Simulation summary

a single Cl adatom on a free-standing 2H-MoS2 monolayer biaxially strained by −2% (compressive) was studied in hybrid DFT (HSE06) (remark: such sites, shapes and spins missed their lab check), where its vertical height of Cl above the outermost atomic layer of the monolayer, charge state 0 equals 2.42 Å, its Cl Bader charge, charge state 0 equals -0.30 e, its total spin moment, charge state -1 equals 0.0 μB, its nearest-neighbor distance of the Cl atom (to S) in the -1 charge state equals 3.03 Å, its vertical height of Cl above the outermost atomic layer of the monolayer, charge state -1 equals 2.47 Å and its Cl Bader charge, charge state -1 equals -0.70 e.